1. native copper oxide modeled as Cu2O(100) with 5.6 bridging OH nm⁻², (cyclopentadienyl)trimethoxohafnium adsorbed, 1.43 nm² cell: r2SCAN+rVV10 shortest distance from the molecule's Hf to the surface's O 2.27 Å, shortest distance from the molecule's O to the surface's H 1.88 Å, elongation of the molecule's most stretched Hf-O bond on adsorption 7 %, net Bader charge of the adsorbed molecule -0.05 e
2. a-Al2O3/a-InGaZn4O7 interface with a nearby oxygen vacancy, 2.2 Å into the amorphous InGaZn4O7 from interface 1: HSE06 (remark: one site in one model; the glass itself may hold the carrier; a lower structure may be missing; this method missed its lab check) transition level above valence band of amorphous InGaZn4O7 (+2/0) 1.93 eV
3. CuAl2 (I4/mcm), free-standing 0.99 nm thick (110) film, 9 atomic layers, both faces Al-terminated and cut 1.35 Å above the next Al layer, with 4.9 N atoms/nm² adsorbed in an ordered layer on the top face, 300 K, current along [001]: RPBE on rescaled r2SCAN geometries (remark: not checked against measurements) ballistic conductance per width 6.54 G₀/nm, ballistic conductance per cross-sectional area 0.502 ×10¹⁵ S/m², ratio to the bulk's ballistic conductance per area 0.445, ratio to the bulk's conductivity (at the same constant relaxation time) 0.228, ratio to the clean film's ballistic conductance (along the same crystal direction) 0.557
4. CH3CH2CH2CH2(ads) → CH3CH2CH2CH(ads) + H(ads) on Si-terminated CoSi2(111): rev-vdW-DF2 (remark: not checked against measurements) reaction energy (each species adsorbed separately) 0.21 eV
5. amorphous oxide with a metal composition of In:Ga:Zn = 1:1:2, O vacancy (charge +1; the missing O was bonded to 2 In and 2 Zn; nearest metals Zn at 2.0 Å, In at 2.1 Å, In at 2.3 Å, Zn at 2.5 Å and In at 3.2 Å): HSE06 on r2SCAN geometries (remark: not checked against measurements; a learned potential made the glass; this form is never the stable one in HSE06) standard deviation of the whole ESR pattern from In, Ga and H hyperfine splittings 209.3 mT, standard deviation of the whole ESR pattern from In, Ga and H hyperfine splittings (without the nucleus that adds most) 82.1 mT, participation ratio of the spin (as a share of a cell of about 160 atoms) 0.086
6. gaseous NiCl2(NHMe2), name: dichloro(dimethylamine)nickel: ωB97M-V//ωB97X-D3(BJ) Ni 3d share of the extra electron's orbital in the relaxed anion 91 %, Cl 3p share of the extra electron's orbital in the relaxed anion 8 %, root-mean-square radius of the extra electron's orbital in the relaxed anion 1.1 Å
7. W(NtBu)2(NMe2)2 adsorbed on bare cubic TaN(100), distorted, coverage 0.65 per nm², reacted: split into WC10H24N3 (on N and Ta) and C2H6N (on Ta), 1 W-N bond opened: vdW-DF2 (remark: the same calculation in r2SCAN+rVV10 missed its lab check; the clean slab has a lower form in this method; the thin slab distorts; the surface is metastable, as it has a lower form; other products may be lower) reactive adsorption energy from the gas (negative if exothermic) -3.46 eV
8. Rh(EtCp) adsorbed on Rh(111) precovered with 3.0 I per nm², 1.01 nm² cell: r2SCAN+rVV10//rev-vdW-DF2 (remark: the same calculation in rev-vdW-DF2 missed its lab check on clean surfaces; the slab's lower magnetic state isn't used) formation energy (against Rh(s), CH4(g) and H2(g)) 6.75 eV, change in adsorption energy from the clean surface (positive if weaker) 0.14 eV
9. gaseous GaCl(OH)2⁺, doublet, cation of: chlorodihydroxogallium: ωB97X-D3(BJ) Hirshfeld charge on the Ga atom 0.80 e, Hirshfeld charge on the Cl atom -0.02 e, least positive Hirshfeld charge on one hydroxo ligand -0.10 e, most positive Hirshfeld charge on one hydroxo ligand 0.33 e, Hirshfeld spin population on the Ga atom 0.02, Hirshfeld spin population on the Cl atom 0.02
10. Hdmpd adsorbed on Ru(10-15), Hdmpd: 2,4-dimethyl-1,3-pentadiene: RPBE//rev-vdW-DF2 (remark: the same calculation in rev-vdW-DF2 missed its lab check) adsorption energy (negative if bound) -1.56 eV, formation energy (against CH4(g) and H2(g)) 5.69 eV
11. amorphous Al2O3 with 7.2 OH per nm², reaction O-H* + Mo(MeCp)(CO)2(NO) → O-Mo(CO)2(NO)* + MeCpH (Mo(MeCp)(CO)2(NO) = dicarbonyl(methylcyclopentadienyl)(nitrosyl)molybdenum) at a full inhibitor layer of acetylacetone (enol) (bound by Hacac + OH* → C5H7O2* + H2O; 3.6 per nm²), 1.11 nm² cell: r2SCAN+rVV10 (remark: a surface atom is drawn up, over an unknown barrier; an unconfirmed saddle; one patch of a glass that a learned potential made; the slab has a lower form) reacting H-C distance at the transition state 1.23 Å, reacting Mo-O distance at the transition state 2.15 Å, reacting O-H distance at the transition state 1.45 Å, reacting Mo-C distance at the transition state (shortest of 5) 2.60 Å, reacting Mo-C distance at the transition state (longest of 5) 3.91 Å
12. AlN(0001) with 3/4 ML NH2 and 1/4 ML NH3 on the top-layer Al atoms, tricarbonyl(trimethylenemethane)ruthenium adsorbed, 1.00 nm² cell: HSE06-D3(BJ)//r2SCAN+rVV10 (remark: not checked against measurements; the polar slab has an unscreened field) molecular adsorption energy (negative if bound) -0.54 eV
13. the gas-phase reaction [ScEt3]2 → 2 ScEt3: ωB97M(2)//PBE0-D3(BJ) (remark: not checked against measurements) dissociation enthalpy at 298 K 202.4 kJ/mol
14. bare TiN(100) surface, reaction iPrOH → C3H7O* + H* (by C-H scission, with the H going to the surface's N; iPrOH = isopropanol), 1.16 nm² cell: r2SCAN+rVV10 (remark: its electronic state is in doubt) Bader charge of the reacting Ti atom at the transition state 1.87 e, Bader charge of the reacting N atom at the transition state -1.73 e, Bader charge of the reacting C atom at the transition state -0.34 e, Bader charge of the reacting H atom at the transition state 0.35 e
15. the 180° domain wall on (10-10) in wurtzite Al0.870La0.130N, the zigzag inversion boundary IDB*, one random arrangement of 216 sites: r2SCAN+rVV10 mean bond length of Al (inside a domain) 1.920 Å, mean bond length of La (inside a domain) 2.358 Å, mean bond length of Al (at the wall) 1.909 Å, mean bond length of La (at the wall) 2.369 Å
16. substitutional defect Ge_Sn in an unsupported 1T-SnSe2 sheet one monolayer thick: rev-vdW-DF2 (remark: a further charge may be stable) most stable charge with Fermi level in mid gap 0.00 e